reaction Ir(acac)3(g) + 9 O3(g) → Ir(s) + 15 CO(g) + 21/2 H2(g) + 9 O2(g), acac: acetylacetonate / ωB97M(2) with measured sublimation enthalpies (remark: the same calculation in ωB97M-V missed its lab check) / reaction enthalpy at 298 K: -21.66 eV
net reaction WCl6(gas) + 3 SiH4(gas) → W(solid) + 3 SiCl2(gas) + 6 H2(gas) / CCSD(T) with measured sublimation enthalpies / reaction enthalpy at 298 K: -0.25 eV
reaction Cu(hfac)(cod)(g) + AlH3(N(CH3)3)(g) → Cu(s) + AlH2(hfac)(g) + cod(g) + N(CH3)3(g) + 1/2 H2(g), cod: 1,5-cyclooctadiene, hfac: hexafluoroacetylacetonate / ωB97M-V with measured sublimation enthalpies (remark: this method missed its lab check) / reaction enthalpy at 298 K: -0.98 eV
reaction Ti(CH3)2Cp2(g) + 4 SiH2I2(g) → TiSi(s) + SiI4(g) + 6 C2H4(g) + 2 SiI2(g) / ωB97M(2) with measured sublimation enthalpies and rev-vdW-DF2's formation energy of the solid (remark: the same calculation in ωB97M-V missed its lab check) / reaction enthalpy at 298 K: 3.94 eV
reaction Ni(iPr-amd)2(g) + SiH4(g) → NiSi(s) + 2 CH3CH(CH3)NCHCH3(g) + 4/3 CH3CCH(g) + 2 HCN(g) + 13/3 H2(g), iPr-amd: N,N'-diisopropylacetamidinate / ωB97M-V with measured sublimation enthalpies and rev-vdW-DF2's formation energy of the solid (remark: this method missed its lab check) / reaction enthalpy at 298 K: 4.65 eV
reaction Cu(hfac)2(g) + 3 AlH3(N(CH3)3)(g) → CuAl(s) + 2 AlH2(hfac)(g) + 3 N(CH3)3(g) + 5/2 H2(g), hfac: hexafluoroacetylacetonate / ωB97M(2) with measured sublimation enthalpies and rev-vdW-DF2's formation energy of the solid (remark: the same calculation in ωB97M-V missed its lab check) / reaction enthalpy at 298 K: -3.01 eV
reaction Co(tmeda)Cl2(g) + chd(g) → Co(s) + tmeda(g) + C6H6(g) + 2 HCl(g), chd: 1,3-cyclohexadiene, tmeda: tetramethylethylenediamine / ωB97M(2) with measured sublimation enthalpies (remark: the same calculation in ωB97M-V missed its lab check) / reaction enthalpy at 298 K: 1.30 eV
the reaction Ti(CH3CH(CH3)O)4(g) + 5 AlH(CH3)2(g) → TiAl(s) + 4 Al(CH3CH(CH3)O)(CH3)2(g) + 3/2 H2(g) + 2 CH4(g) / ωB97M-V with measured sublimation enthalpies and rev-vdW-DF2's formation energy of the solid (remark: this method missed its lab check) / reaction enthalpy at 298 K: -4.17 eV